DFT results

Na<sub>2</sub>TlInBr<sub>4</sub> (sodium thallium indium bromide) [P2/m]
functional: N12
transverse elastic wave velocity in the polycrystal: 1.330 km/s
elastic Debye temperature θ<sub>D</sub>: 140.4 K

Zn<sub>2</sub>HfO<sub>4</sub> (zinc hafnium oxide) [Imma]
functional: HISS
transverse elastic wave velocity in the polycrystal: 3.020 km/s
elastic Debye temperature θ<sub>D</sub>: 444.0 K

Mn<sub>3</sub>CdTe<sub>4</sub> (manganese cadmium telluride) [P-43m]
functional: PET-OMat-S (machine-learned potential)
remark: not the ground state
transverse elastic wave velocity in the polycrystal: 1.582 km/s
elastic Debye temperature θ<sub>D</sub>: 164.7 K

Ca4SeSF4 [C2/m]
functional: PBEsol
transverse elastic wave velocity in the polycrystal: 3.425 km/s
elastic Debye temperature θ<sub>D</sub>: 436.9 K

Sc<sub>4</sub>FeRu<sub>3</sub> intermetallic [Im-3m]
functional: HSE06
remark: doubtful
transverse elastic wave velocity in the polycrystal: 1.148 km/s
elastic Debye temperature θ<sub>D</sub>: 152.5 K

CdZn2STeSe [C2, monoclinic]
functional: PBEsol
transverse elastic wave velocity in the polycrystal: 2.058 km/s
elastic Debye temperature θ<sub>D</sub>: 235.5 K

Rb<sub>2</sub>LaYO<sub>4</sub> (rubidium lanthanum yttrium oxide) [P2/m]
functional: LDA
transverse elastic wave velocity in the polycrystal: 2.882 km/s
elastic Debye temperature θ<sub>D</sub>: 369.0 K

lutetium tantalate [Cmc2<sub>1</sub>]
functional: HSE06
transverse elastic wave velocity in the polycrystal: 2.808 km/s
elastic Debye temperature θ<sub>D</sub>: 393.7 K

BaBi<sub>2</sub>S<sub>4</sub> (barium bismuth sulfide) [Cmcm]
functional: PBEsol
transverse elastic wave velocity in the polycrystal: 1.972 km/s
elastic Debye temperature θ<sub>D</sub>: 220.0 K

ZnPbBiSb (zinc lead bismuth antimonide) [Cc]
functional: PBEsol
transverse elastic wave velocity in the polycrystal: 1.417 km/s
elastic Debye temperature θ<sub>D</sub>: 146.3 K

Mo<sub>6</sub>AlGe (molybdenum aluminum germanide) [Pm-3]
functional: LDA
transverse elastic wave velocity in the polycrystal: 3.735 km/s
elastic Debye temperature θ<sub>D</sub>: 507.9 K

Rb<sub>2</sub>AlGaSiGe [Cm]
functional: PBEsol
transverse elastic wave velocity in the polycrystal: 2.576 km/s
elastic Debye temperature θ<sub>D</sub>: 274.6 K

Cd<sub>3</sub>HgSeS<sub>2</sub>Te [Cm]
functional: PET-MAD-S 1.6 (machine-learned potential)
transverse elastic wave velocity in the polycrystal: 1.553 km/s
elastic Debye temperature θ<sub>D</sub>: 170.3 K

Sr4Sn2SiGe3 [Cm]
functional: PET-OMat-S (machine-learned potential)
transverse elastic wave velocity in the polycrystal: 2.160 km/s
elastic Debye temperature θ<sub>D</sub>: 233.7 K

YSc<sub>3</sub>P<sub>4</sub> (yttrium scandium phosphide) [Pm-3m]
functional: PET-OMAD-S (machine-learned potential)
transverse elastic wave velocity in the polycrystal: 3.854 km/s
elastic Debye temperature θ<sub>D</sub>: 476.4 K

Fe<sub>2</sub>Pd<sub>3</sub>Zn intermetallic [P4/mmm]
functional: PBEsol
transverse elastic wave velocity in the polycrystal: 2.800 km/s
elastic Debye temperature θ<sub>D</sub>: 392.6 K